{"compound": "Ga2 Ge3 Ru3", "space_group": "#2", "method": "DFT-r2SCAN", "formation enthalpy [eV atom⁻¹]": -0.34}
{"compound": "KSc2InS4", "space_group": "R-3m", "method": "r²SCAN+rVV10", "formation enthalpy [eV atom⁻¹]": -1.79}
{"compound": "Ta5NiGe2", "space_group": "I4/mcm", "method": "DFT-r2SCAN", "formation enthalpy [eV atom⁻¹]": -0.38}
{"compound": "tetradymite-type Hf2PTe2", "method": "r²SCAN+rVV10", "formation enthalpy [eV atom⁻¹]": -1.18}
{"compound": "SnSe2", "space_group": "Pnnm", "method": "DFT-PBE", "formation enthalpy [eV atom⁻¹]": -0.17, "observed": "SnSe2 (P-3m1): formation enthalpy = -124.7 kJ/mol (298 K)"}
{"compound": "B1 Cl2 K1 O3 Zn2", "space_group": "#155", "method": "r²SCAN+rVV10", "formation enthalpy [eV atom⁻¹]": -2.06}
{"compound": "Co1 K3 O4", "space_group": "#47", "method": "DFT-HSE06", "formation enthalpy [eV atom⁻¹]": -1.09}
{"compound": "TlCrCl3", "space_group": "C2/c", "method": "r²SCAN+U", "formation enthalpy [eV atom⁻¹]": -1.30}
{"compound": "Co3 Fe3 Ge2 La2", "space_group": "#115", "method": "DFT-r2SCAN", "formation enthalpy [eV atom⁻¹]": -0.10}
{"compound": "Ag2 Se2 Zn1", "space_group": "#115", "method": "r²SCAN+rVV10", "formation enthalpy [eV atom⁻¹]": -0.28}
{"compound": "NaLi5B2N4", "space_group": "P-1", "method": "DFT-r2SCAN", "formation enthalpy [eV atom⁻¹]": -0.89}
{"compound": "Be3 F2 Si3 Sr4", "space_group": "#160", "method": "DFT-r2SCAN", "formation enthalpy [eV atom⁻¹]": -1.28}
{"compound": "Cs2PbCrCl6", "space_group": "I4/m", "method": "r²SCAN+rVV10", "formation enthalpy [eV atom⁻¹]": -1.84}
{"compound": "CrMnSn4", "space_group": "P4/nbm", "method": "DFT-r2SCAN", "formation enthalpy [eV atom⁻¹]": 0.08}
{"compound": "Gd1 O6 Sc1 W1", "space_group": "#163", "method": "r²SCAN+U", "formation enthalpy [eV atom⁻¹]": -3.20}
{"compound": "Mn1 Se4 Zn3", "space_group": "#215", "method": "DFT-r2SCAN", "formation enthalpy [eV atom⁻¹]": -0.86}
{"compound": "Ni1 Te2 Zr6", "space_group": "#189", "method": "DFT-PBE", "formation enthalpy [eV atom⁻¹]": -0.59}
{"compound": "RbEr(SO4)2", "space_group": "R32", "method": "DFT-r2SCAN", "formation enthalpy [eV atom⁻¹]": -2.25}
{"compound": "B4 Tc1 U1", "space_group": "#65", "method": "DFT-r2SCAN", "formation enthalpy [eV atom⁻¹]": -0.62}
{"compound": "Sr2MnVO6", "space_group": "Fm-3m", "method": "PBE+U", "formation enthalpy [eV atom⁻¹]": -2.64}
{"compound": "MnGeO2(OH)2", "space_group": "Fdd2", "method": "r²SCAN+U", "formation enthalpy [eV atom⁻¹]": -1.61}
{"compound": "Dy2O2ICl", "space_group": "Cmcm", "method": "DFT-PBE", "formation enthalpy [eV atom⁻¹]": -2.92}
{"compound": "Be1 Co1 Mo1", "space_group": "#63", "method": "DFT-r2SCAN", "formation enthalpy [eV atom⁻¹]": -0.14}
{"compound": "Ta7Co4B7Te2", "space_group": "Cm", "method": "r²SCAN+rVV10", "formation enthalpy [eV atom⁻¹]": -0.56}
{"compound": "Cr1 H2 Ni2", "space_group": "#12", "method": "DFT-r2SCAN", "formation enthalpy [eV atom⁻¹]": 0.05}
{"compound": "Hf2 Nb1 Te2", "space_group": "#139", "method": "r²SCAN+rVV10", "formation enthalpy [eV atom⁻¹]": -0.69}
{"compound": "Ca2 Cr2 O5", "space_group": "#46", "method": "r²SCAN+U", "formation enthalpy [eV atom⁻¹]": -2.68}
{"compound": "Ba1 O5 Pb1 W1", "space_group": "#12", "method": "DFT-r2SCAN", "formation enthalpy [eV atom⁻¹]": -2.40}
{"compound": "Os1 W1", "space_group": "#62", "method": "DFT-PBE", "formation enthalpy [eV atom⁻¹]": 0.09}
{"compound": "Cl4 Co1 Ni1", "space_group": "#74", "method": "r²SCAN+U+rVV10", "formation enthalpy [eV atom⁻¹]": -1.04}
{"compound": "Ag2 Cl6 Pd1", "space_group": "#162", "method": "DFT-r2SCAN", "formation enthalpy [eV atom⁻¹]": -0.61}
{"compound": "Ga1 Ho3 S6", "space_group": "#36", "method": "DFT-r2SCAN", "formation enthalpy [eV atom⁻¹]": -2.02}